[rev-vdW-DF2] bond scission of adsorbed RhF5 that gives RhF4* and F* on rhodium (111): transition-state Rh–F bond length for the bond being broken = 2.49 Å, magnitude of the imaginary vibrational wavenumber at the saddle point, slab kept rigid = 156 1/cm, Q_ads^TS (Bader, net) = -1.48 e, ΔE_ZPE‡ for the forward reaction = -0.04 eV